Simulation summary

[PBEsol ΔSCF on r²SCAN+rVV10 geometries] hydroxylated (001) face of monoclinic-phase HfO₂ bearing 7.6 bridging OH groups per square nanometer, C atom (in C5H7O2; bonded to O and 2 C; one of 2 alike) of reacted acetylacetone (enol) (split into C5H7O2 (on Hf) and H (on O)), surface coverage 0.95 nm⁻² (remark: not checked against measurements; other products may be lower): C 1s CLS (ref. C in gas-phase acacH, bonded to O and 2 C, heavy-neighbour distances 1.31, 1.38 and 1.49 Å) = -1.07 eV
[HSE06 ΔSCF on r²SCAN+rVV10 geometries] dried amorphous SiO₂ surface with strained, exposed Si and a free OH density of 1.4 nm⁻², C atom (in C6H16NSi; bonded to H, N and 2 C; one of 2 alike) of reacted SiH3(NiPr2) (split into C6H16NSi (on O) and H (on Si)), surface coverage 0.69 nm⁻² (remark: not checked against measurements; one small patch, and a learned potential made the glass; the surface is metastable, as it has a lower form; other products may be lower): core-level C 1s binding-energy shift (relative to C bonded to H, N and 2 C in gaseous SiH3(NiPr2)) = -0.12 eV
[r²SCAN ΔSCF] diamond cubic Si (space group Fd-3m), C on Si's site next to Zn on Si's site, charge -2, atom: C with 3 Si at 1.93 Å and 1 Zn at 2.17 Å, part of the defect (remark: such values missed their lab check; one k-point can split like atoms by about 0.3 eV): C 1s XPS chemical shift vs. C on the Si site (q = 0) = -1.50 eV, C 1s initial-state CLS vs. C_Si (q = 0) = -1.54 eV, core-hole screening contribution to the C 1s binding-energy shift with respect to substitutional C_Si with charge 0 = 0.04 eV
[HSE06 ΔSCF on r²SCAN+rVV10 geometries] clean (0001) face of Al₂O₃ in the alpha phase, C atom (bonded to H and 2 C; C-C 1.40 to 1.41 Å; one of 2 alike) of intact adsorbed ZrCp(NMe2)3, surface coverage 0.73 nm⁻² (remark: not checked against measurements; partly dissociated, with a bond stretched by over 18%; at best metastable, as a reacted form is lower): core-level C 1s binding-energy shift (relative to C bonded to H, 2 C and Zr in gaseous ZrCp(NMe2)3) = -0.42 eV